{"compound": "a bilayer of GaSe-type GaInSe2 (Se-Ga-In-Se from the bottom) on GaSe-type GaInSe2 (Se-In-Ga-Se from the bottom) midway between AbbA BccB and AbbA CaaC stacking", "system": "sites lettered from the bottom, anions in capitals", "method": "DFT-LDA", "remark": "not checked against measurements", "stacking energy relative to AbbA BccB [meV per unit cell]": 19.51, "vertical separation between the closest atomic planes of neighboring layers [Å]": 3.152}